Q: What does vdW-DF-C09 give for a two-dimensional crystal of MoSSe (two layers, turned 180°, S over Se)?
A: The computed band gap is 1.04 eV.

Task: estimate the PET-OMat-S (machine-learned potential) result for monoclinic Na₂Sb₂S₃Te (Cm).
Answer: volume 26.6 Å³/atom

Task: estimate the optB88-vdW result for orthorhombic Mo₆WNb (Pmmm) (2 + 2 superlattice).
Answer: volume 16.2 Å³/atom

Task: estimate the SevenNet-0 (machine-learned potential) result for trigonal NbTaC (P3m1).
Answer: bulk modulus 232 GPa

Task: estimate the DFT-LDA result for orthorhombic MoGeSi (Cmcm).
Answer: density of states within about 0.4 eV of the Fermi level 0.176 states/eV per atom

Q: What does GGA-PBEsol give for a two-dimensional crystal of BiSnSbTe₄ (two layers, parallel, Te over a deeper Te) (remark: doubtful)?
A: The electron affinity is 4.42 eV.

Q: What does vdW-DF2 give for a two-dimensional crystal of ScSbSeTe₂ (two layers, parallel, Te over Te) (remark: doubtful: the smearing may have much effect on the result)?
A: The electron affinity is 5.65 eV.

Q: What does GGA-PBEsol give for monoclinic Ga₄N₂AsP (Pm) (1 + 1 superlattice)?
A: The mean distance from P to its 4 nearest neighbours is 2.314 Å and the mean distance from As to its 4 nearest neighbours is 2.375 Å.